Simulation summary

Crystal; Symmetry; Case; Method; Remark; Result
electron-attachment-induced fragmentation of vapor-phase WO2Br2 into WO2Br⁻ and neutral Br; -; -; CCSD(T)//ωB97X-D3(BJ); "not checked against measurements; some of this molecule's thresholds have a large triples correction"; thermochemical threshold energy at 0 K 1.31 eV
V_O with added H near the a-SiO2/a-InGaZnO4 interface (model 2); -; d_int = 1.8 Å (in a-SiO2, from interface #2); DFT-HSE06; "one site in one model; shallow levels aren't counted; the passivant doesn't stay bonded at the defect; includes a wider rearrangement of the stack; its depth differs with its charge"; "stable charge with the Fermi level at the VBM of amorphous InGaZnO4 3 e; stable charge with the Fermi level at the CBM of amorphous InGaZnO4 1 e"
Ta(NH)F3(ads) → TaF3(ads) + NH(ads) on ε-TaN(10-11) (N termination); -; -; RPBE//rev-vdW-DF2; this method puts whole depositions too far uphill; reaction energy (each species adsorbed separately) 0.37 eV
isolated Ga adatom on the clean p(2×2) buckled-dimer Si(100) surface; -; -; r2SCAN+rVV10; "this method missed its lab check on metal adatoms; may depend on the cell and k-mesh"; adsorption energy from the free atom (negative if bound) -2.935 eV
α-diniobium carbide; Pnma, orthorhombic; cell edges ordered b < c < a; DFT-r2SCAN; -; "lattice constant a 10.971 Å; lattice constant b 3.094 Å; lattice constant c 4.975 Å"
Ru(0001)-(2×2) with 0.25 ML of O in hcp sites; -; C atom (bonded to 3 H and C) of intact adsorbed butanal, areal coverage of 0.99 per square nanometer; PBEsol ΔSCF on r2SCAN+rVV10 geometries; its lab check passed, but had no case like this; core-level C 1s binding energy (from the Fermi level, calibrated to one measured line) 284.51 eV
α-quartz SiO2; P3221; Pt on Si's site, net spin 2 μB at charge 0 and 1 μB at charge -1; DFT-HSE06; such values missed their lab check; "relaxation energy (charge 0, from the geometry of charge -1) 1.01 eV; relaxation energy (charge -1, from the geometry of charge 0) 1.02 eV"
tungsten (W); Im-3m, cubic; unsupported 0.67-nm-thick nanosheet with (110) faces, made, 3 atomic layers thick, top surface covered by an ordered chlorine overlayer at 7 atoms nm⁻²; DFT-r2SCAN; this method missed its lab check on elements' work functions; work function (mean of the top and bottom faces) 4.66 eV
hydroxylated m-HfO2(-111) with terminal and bridging OH coverages of 2.3 and 2.3 nm⁻²; -; "Hf atom (in C12H27HfO3; bonded to 3 O, and to 2 O of the surface) of the adsorbed product of the step O-H* + Hf(OtBu)4 → O-Hf(OtBu)3* + tBuOH, areal coverage of 0.76 per square nanometer"; PBEsol ΔSCF on r2SCAN+rVV10 geometries; "its lab check passed, but had no case like this; the product may have lower forms; less sure for a transition metal in a compound"; core-level Hf 4f7/2 binding-energy shift (relative to the substrate's own line) 0.05 eV
platinum (Pt); Fm-3m, cubic; unsupported 2.94-nm-thick nanosheet with (100) faces, made, 15 atomic layers thick, [011] transport direction, T = 300 K; r2SCAN on rescaled PBEsol geometries; not checked against measurements; "ballistic conductance per width (Fermi level shifted by -0.2 eV) 66.3 G₀/nm; ballistic conductance per width (Fermi level shifted by -0.1 eV) 65.5 G₀/nm; ballistic conductance per width (Fermi level shifted by +0.1 eV) 55.1 G₀/nm; ballistic conductance per width (Fermi level shifted by +0.2 eV) 50.0 G₀/nm"
silicon-doped ZrO2 in the polar Pca2_1 phase, Si on 6.25% of cation sites; -; (111) layer strained biaxially by 0%, random alloy modelled by a single Zr30Si2O64 SQS, no domain walls, long axis as 1 and polarization direction as 3, fluorite taken as the nonpolar reference; DFT-PBEsol; not checked against measurements; "elastic constant C11 304 GPa; elastic constant C22 356 GPa; elastic constant C33 365 GPa; elastic constant C23 127 GPa; elastic constant C13 103 GPa; elastic constant C12 119 GPa"
gas-phase reaction BH2(CF3) → BH(CF3) + H; -; -; PBE0-D3(BJ); -; "B-H distance to the leaving ligand in the reactant 1.187 Å; total Wiberg-Mayer bond order to the leaving ligand 0.98; relaxed force constant of the bond that breaks 394 N/m; Bader charge on the leaving ligand in the reactant -0.60 e; electronic dissociation energy to unrelaxed fragments 456 kJ/mol"
non-crystalline Al2SiO5; -; one H2O molecule, at the minimum-energy site of one simulation cell, centre 2.23 Å from the closest atom of the guest-free glass, closest contact H···O = 1.61 Å; r2SCAN+rVV10; "not checked against measurements; a learned potential made the glass; bonds of the glass change; for the intact gas, which may also react with the glass"; "solution energy (from the free gas, negative if bound) -1.72 eV; zero-point correction to the solution energy 0.12 eV"
gaseous CF2Br⁻; -; singlet, anion of: bromodifluoromethyl radical; ωB97X-D3(BJ); -; "C-F distance (center to ligand) 1.345 Å; C-Br distance 2.563 Å; Br-C-F angle 98 degrees; F-C-F angle 102 degrees"
CH2N adsorbed on N/Ti-terminated TiN(100); -; -; rev-vdW-DF2; this method missed its lab check; formation energy (against CH4(g), NH3(g) and H2(g)) 1.84 eV
antipolar orthorhombic (Pbca) Hf0.5Zr0.5O2 with Gd on 6.25% of the cation sites and compensating vacancies on 1.56% of the O sites; -; stress-free, one quasi-random Hf15Zr15Gd2O63 cell; DFT-r2SCAN; not checked against measurements; energy relative to the polar Pca21 phase -8.7 meV per formula unit